DFT results

amorphous Al2O3 with an OH coverage of 7.2 nm⁻², etch step *Al + *OH + HF(g) → *Al-F + H2O(g) (HF turning OH into H2O), periodic surface cell, 1.11 nm² in area; r²SCAN+rVV10 (remark: one patch of a glass that a learned potential made; other bonds change too; the surface is metastable, as it has a lower form); Al-F separation at the saddle point (bond formed in the reaction) 2.24 Å; O-H separation at the saddle point (bond formed in the reaction) 1.21 Å; r(F-H) at the TS, bond broken 1.12 Å; r(O-Al) at the TS, bond broken 1.81 Å; lower limit of the imaginary vibrational frequency at the transition state 146 1/cm